hexagonal cesium dysprosium sulfide (CsDyS₂) (P6₃/mmc) | HSE (remark: 4f levels left out) | calculated energy band gap: 3.07 eV
sarcopside-type Co₃(PO₄)₂ (P2₁/c) | r²SCAN+U shifted to the HSE06 gap | static index of refraction (electronic only): 1.74 | electronic part of the relative permittivity (εel): 3.03 | n at 589 nm: 1.76 | Δn(λ → ∞): 0.052 | birefringence at 589 nm: 0.055 | Abbe number Vd: 52
CoNi3Pt (P21/m) | r²SCAN | local magnetic moment on Co: 2.13 Bohr magnetons | local magnetic moment on Pt: 0.40 Bohr magnetons
rhombohedral zinc cobalt fluoride (Zn₂CoF₆) (R3) | r²SCAN+U | average electron effective mass: 0.51 m_e
orthorhombic CaSiN₂ (Pbca) | r²SCAN | B/G: 1.61 | vl: 8.99 km s⁻¹ | transverse elastic wave velocity vt: 5.24 km s⁻¹ | Debye sound velocity vD: 5.81 km s⁻¹ | Debye characteristic temperature: 755 K | minimum lattice thermal conductivity: 2.1 W m⁻¹ K⁻¹
MnTaSe4 (C2/m) | r²SCAN+rVV10 (remark: metallic, and in good metals electrons carry most of the heat) | B/G: 1.64 | vl: 3.07 km s⁻¹ | transverse elastic wave velocity vt: 1.78 km s⁻¹ | Debye sound velocity vD: 1.98 km s⁻¹ | Debye characteristic temperature: 209 K | minimum lattice thermal conductivity: 0.46 W m⁻¹ K⁻¹
monoclinic sodium calcium tungsten oxide (Na₃Ca₂WO₆) (C2/m) | r²SCAN+U | mean local plus induced spin moment per W atom: 1 Bohr magnetons
MgAg3Ga2 (Cmmm) | r²SCAN | lightness (L*): 88 | colour parameter a*: 1 | b*: 2 | C*: 2